Within GGA-PBEsol, NiFe3Si2 (Amm2) is found to have a volume per atom of 10.6 A^3/atom.
A neutral Mg vacancy in MgZnO2 (R-3m) (under +2.4% of biaxial strain in the (0001) plane ({111} on the underlying cubic axes), 28-atom cell) was studied in GGA-PBEsol, where its cell spin magnetic moment equals 2 Bohr magnetons and its highest spin magnetic moment among all atomic sites equals 0.173 Bohr magnetons.
Within GGA-PBEsol, Co substituting for Fe (site 2 of 3) in NiFe (C2) (5.56% Co) is found to have an a-axis lattice constant of 4.302 Å, a lattice parameter b of 7.495 Å, a lattice constant c of 4.294 Å, an average distance from the dopant site to its 12 nearest neighbors of 2.474 Å and an atomic volume change ΔΩ/Ω_0 of -0.025 %.
the (110) zinc telluride surface (F-43m) (6.4-Å-thick slab) was studied in HSE06@PBE, where its calculated E_g^dir equals 2.687 eV. Measurements on bulk ZnTe (sphalerite, F-43m) find a band gap of 2.25 eV (at Γ).
the (0001) D019 Ir3W surface (4.4-Å-thick slab) was studied in rev-vdW-DF2 (remark: doubtful), where its density of electronic states g(E) within roughly 0.2 eV on either side of the Fermi level equals 1.175 states/eV per atom.
Within r2SCAN meta-GGA, the (11-20) AlBN2 surface (P3m1) (4.3-Å-thick slab) is found to have a VBM depth below vacuum of 5.04 eV.
The neutral Co_V defect in cobalt(II) metavanadate (C2/m) (supercell size: 27 atoms) was studied in GGA-PBEsol, where its calculated energy gap between occupied and unoccupied states equals 0.000 eV.
Within DFT-LDA, the (11-20) niobium monophosphide surface (P-6m2) (6.7-Å-thick slab) is found to have a WF of 4.35 eV.
the (100) Ga4InAs5 surface (I-4) (18.2-Å-thick slab) was studied in HSE06 hybrid DFT, where its electron affinity (EA) equals 3.89 eV.
A 2D sheet of MoSnPtSe6 (R3) (2-layer stack) was studied in rev-vdW-DF2 (remark: doubtful: the cells may differ in a second way, such as a distortion that only some of them made, so their differences needn't come from the stated change), where its orientationally averaged effective hole mass (harmonic average) equals 1.003 m₀.
Within DFT-LDA, a 2D sheet of Sn3Ge3H2 is found to have a WF of 4.51 eV.
Within DFT-LDA, the neutral Te_Bi defect in a sheet of Bi2Sb2SeTe5 (20-atom cell, μ_i = μ_i(pure element)) (remark: doubtful: it includes the strain energy of another functional's geometry) is found to have a formation energy E_f of 1.09 eV.